Computed values

- m-ZrO₂(1̄11) hydroxylated with 4.5 bridging OH nm⁻², reaction O-H* + HfCp2Me2 → O-Hf(C5H5)Me2* + CpH (HfCp2Me2 = bis(cyclopentadienyl)dimethylhafnium), 1.33 nm² cell, gas at 10 Pa: transition-state theory on rev-vdW-DF2//r2SCAN+rVV10 (remark: this method missed its lab check on sticking probabilities; a lower path may exist; includes a rearrangement of the surface; with estimated vibrations) log10 of the site-normalized net reaction rate in s⁻¹ at 150 °C, with competing channels neglected -1.9, log10 of the site-normalized net reaction rate in s⁻¹ at 250 °C, with competing channels neglected -2.0, log10 of the site-normalized net reaction rate in s⁻¹ at 350 °C, with competing channels neglected -2.0, log10 of the site-normalized net reaction rate in s⁻¹ at 450 °C, with competing channels neglected -2.0
- AsH₃ adsorbed on the Mo(110)(2×1)-O surface with O in threefold hollows at 1/2 ML, coverage 0.89 per nm², intact: RPBE (remark: at best metastable, as a reacted form is lower in r2SCAN+rVV10) minimum As-Mo distance between adsorbate As and surface Mo 2.72 Å
- 4H-SiC (P6₃mc), ruthenium on the carbon site, on the 2a site with 4 Si neighbours at a mean 1.89 Å: DD-RSH-CAM (remark: less sure for a partly filled d or f shell) E(+2/+1) - E_VBM 0.74 eV, E_CBM - E(+2/+1) 2.59 eV, E(+1/0) - E_VBM 1.08 eV, E_CBM - E(+1/0) 2.26 eV
- splitting of adsorbed Ta(NH₂)Cl₄ into adsorbed Ta(NH)Cl₄ and one hydrogen adatom on the nitrogen-terminated (101̄1) plane of epsilon-phase TaN: RPBE//rev-vdW-DF2 (remark: a bond is so stretched that an adsorbate may be little more than its pieces; a lower path, on which other bonds change too, may exist; the barrier may be far too high, as the path may not begin at the reactant's lowest pose) energy barrier for the surface reaction from the adsorbed initial state 1.31 eV